First-principles data

LAK on r2SCAN geometries run on a-InGaZnO₄ at a low density of 5.24 g/cm³, O atom (bonded to 1 In, 1 Ga and 2 Zn at 1.90 to 2.19 Å), defect-free, melt-quenched sample 5 (remark: such values missed their lab check; a learned potential made the glass; the sign means little, as η is near 1) finished: ¹⁷O quadrupolar coupling constant C_Q = -2.97 MHz